First-principles data

Y₆NiSb₂ [P6̄2m, hexagonal], neutral native Y interstitial, 27 atoms/cell / DFT (r2SCAN) / D(E) averaged from about 0.4 eV below to about 0.4 eV above EF: 0.729 states/eV per atom / spin polarisation of the electronic states near the Fermi level: 5.11 % / maximum atom-resolved spin moment: 0.463 Bohr magnetons
LiBa₃Ru₂O₉ [P3̄m1, trigonal], neutral native Li interstitial, 30 atoms/cell / DFT (LDA) / D(E) averaged from about 0.4 eV below to about 0.4 eV above EF: 0.579 states/eV per atom
VTaNbC3 [P3m1], neutral Ta-on-Nb antisite (site 2 of 2), 48-atom cell / r2SCAN+rVV10+SOC (remark: doubtful: this method may have relaxed the cell to another structure than the given one) / D(E) averaged from about 0.4 eV below to about 0.4 eV above EF: 0.385 states/eV per atom
Y2Ir3Zn [R-3m], neutral O interstitial, 24-atom cell / hybrid DFT (HSE06) / D(E) averaged from about 0.4 eV below to about 0.4 eV above EF: 0.464 states/eV per atom
Y₃PtGa₃ [P1̄, triclinic], Zn substituting for Ga (next to 1 Ga and 3 Pt), substituted fraction x = 1/12 / hybrid DFT (HSE06) / D(E) averaged from about 0.4 eV below to about 0.4 eV above EF: 0.472 states/eV per atom
AlB₂N₂P [P3m1, trigonal], C substituting for P (3-fold site), doped with 25% carbon / hybrid DFT (HSE06) / D(E) averaged from about 0.4 eV below to about 0.4 eV above EF: 0.062 states/eV per atom
IrCoZn [I4mm, tetragonal], Cu substituting for Co, substituted fraction x = 1/9 / DFT-PBEsol / D(E) averaged from about 0.4 eV below to about 0.4 eV above EF: 1.038 states/eV per atom / spin polarisation of the electronic states near the Fermi level: -10.20 % / maximum atom-resolved spin moment: 1.012 Bohr magnetons
Sn2Si6C7Ge [Cm], neutral Ge-on-Sn antisite (site 1 of 2), 32-atom cell / DFT (r2SCAN) / D(E) averaged from about 0.4 eV below to about 0.4 eV above EF: 0.060 states/eV per atom
LaFeSi3 [I4mm], neutral Fe interstitial, 25-atom cell / DFT-PBEsol (remark: doubtful: the average over energy may be far from the value at the Fermi level itself, and can even change the other way) / D(E) averaged from about 0.4 eV below to about 0.4 eV above EF: 0.481 states/eV per atom
Sr₃Pd₄Bi₂Sb₂ [P3̄m1, trigonal], Sn substituting for Sb, doped with 16.7% tin / hybrid DFT (HSE06) / D(E) averaged from about 0.4 eV below to about 0.4 eV above EF: 0.301 states/eV per atom
Ta4Ir5Zn [P4/mmm], neutral Ir-on-Ta antisite (site 2 of 2), 40-atom cell / r2SCAN+SOC / D(E) averaged from about 0.4 eV below to about 0.4 eV above EF: 0.658 states/eV per atom
Nb₃WSi₂C₆ [P3m1, trigonal], Sn substituting for Si (site 1 of 2), substituted fraction x = 1/6 / r2SCAN+SOC / D(E) averaged from about 0.4 eV below to about 0.4 eV above EF: 0.388 states/eV per atom
Hf₂ZrW₃C₆ [C2/m, monoclinic] / DFT (r2SCAN) / D(E) averaged from about 0.4 eV below to about 0.4 eV above EF: 0.269 states/eV per atom
TaW₃S₅Se₃ [P3m1, trigonal], Nb substituting for W (site 1 of 3), substituted fraction x = 1/9 / BEEF-vdW / D(E) averaged from about 0.4 eV below to about 0.4 eV above EF: 0.272 states/eV per atom
Hf2SnS5Te [P3m1], neutral Hf vacancy (3-fold site), 36-atom cell / rVV10 / D(E) averaged from about 0.4 eV below to about 0.4 eV above EF: 0.147 states/eV per atom
HfCrPt6 [P4/mmm], Zr substituting for Hf, 1 in 4 / HSE12s / D(E) averaged from about 0.4 eV below to about 0.4 eV above EF: 0.408 states/eV per atom / spin polarisation of the electronic states near the Fermi level: -19.72 % / total magnetization of the cell: 19.34 Bohr magnetons / maximum atom-resolved spin moment: 3.582 Bohr magnetons
NbGe₂ [P3₂12, trigonal], vanadium substituting for Nb, substituted fraction x = 1/9 / vdW-DF3-opt1 / D(E) averaged from about 0.4 eV below to about 0.4 eV above EF: 0.379 states/eV per atom
HfCo₂B₂ [I4/mmm, tetragonal], F substituting for B, substituted fraction x = 1/10 / hybrid DFT (HSE06) / D(E) averaged from about 0.4 eV below to about 0.4 eV above EF: 0.281 states/eV per atom
VPd3 [Pm-3m], Ce substituting for V, 1 in 8 / DFT (r2SCAN) / D(E) averaged from about 0.4 eV below to about 0.4 eV above EF: 0.936 states/eV per atom / spin polarisation of the electronic states near the Fermi level: 47.81 % / total magnetization of the cell: 11.01 Bohr magnetons / maximum atom-resolved spin moment: 1.792 Bohr magnetons
Mg₄ScZn₅ [P4/mmm, tetragonal], neutral missing Sc atom, 40 atoms/cell / DFT (r2SCAN) / D(E) averaged from about 0.4 eV below to about 0.4 eV above EF: 0.343 states/eV per atom
Ba2CoAgN [P4/mmm], B substituting for N, 1 in 6 / hybrid DFT (HSE06) / D(E) averaged from about 0.4 eV below to about 0.4 eV above EF: 0.422 states/eV per atom
Ca₅In [P4/mmm, tetragonal], neutral missing Ca atom (site 3 of 3), 24 atoms/cell / DFT-PBEsol / D(E) averaged from about 0.4 eV below to about 0.4 eV above EF: 1.024 states/eV per atom
La3ScSn12 [P4/mmm], neutral N interstitial, 32-atom cell / BEEF-vdW (remark: doubtful) / D(E) averaged from about 0.4 eV below to about 0.4 eV above EF: 0.560 states/eV per atom
RuIrO4 [Cmmm], Cl substituting for O (next to 2 Ir and 1 Ru), 1 in 16 / HISS / D(E) averaged from about 0.4 eV below to about 0.4 eV above EF: 0.255 states/eV per atom
Ru3Pt2 [I4/mmm], Ga substituting for Pt, 1 in 10 / DFT (r2SCAN) / D(E) averaged from about 0.4 eV below to about 0.4 eV above EF: 1.008 states/eV per atom
Zr₄CuC₂ [Cmcm, orthorhombic] / r2SCAN+SOC / D(E) averaged from about 0.4 eV below to about 0.4 eV above EF: 0.577 states/eV per atom
Sc₃As₂Te [P6₃/mmc, hexagonal], P substituting for Te, substituted fraction x = 1/8 / N12 / D(E) averaged from about 0.4 eV below to about 0.4 eV above EF: 0.301 states/eV per atom
Sc₄Pb₅Ge₃ [Cm, monoclinic] / DFT-PBEsol / D(E) averaged from about 0.4 eV below to about 0.4 eV above EF: 0.539 states/eV per atom / G_VRH: 32.30 GPa / Hill Young's modulus EH: 83.68 GPa / maximum zone-centre vibrational frequency of the computational cell: 224.8 1/cm / mixing energy relative to ScGe₂ and ScPb₂ in the Cmcm structure: 83.37 meV/atom / polycrystalline Poisson's ratio ν (Hill average): 0.295
TaMo₃ [P4/mmm, tetragonal], W substituting for Mo (site 1 of 4), substituted fraction x = 1/24 / HSE12s / D(E) averaged from about 0.4 eV below to about 0.4 eV above EF: 0.412 states/eV per atom
ZrV₃C₄ [R3̄m, rhombohedral], neutral missing C atom (next to 3 V and 3 Zr), 32 atoms/cell / DFT (r2SCAN) / D(E) averaged from about 0.4 eV below to about 0.4 eV above EF: 0.485 states/eV per atom
TiCu₃Ni₂ [R3m, rhombohedral] / DFT (LDA) / D(E) averaged from about 0.4 eV below to about 0.4 eV above EF: 0.621 states/eV per atom / mixing energy relative to TiCu₅ and TiNi₅ in the F4̄3m structure: 7.202 meV/atom
Ti2S2SeTe [Pm] / rVV10 / D(E) averaged from about 0.4 eV below to about 0.4 eV above EF: 0.662 states/eV per atom